Simulation summary

wurtzite gallium mononitride, Fe atom occupying a Ga lattice site (Fe(Ga)), charge 0, spin 5/2, about C3v symmetry, nucleus: Ga with 4 N at 1.95 to 1.96 Å, 5.18 Å from the atom with the most spin / PBEsol on HSE06 geometries / ⁶⁹Ga quadrupole coupling constant 1.73 MHz / integrated spin magnetization in the atom's Voronoi volume 0.000 electrons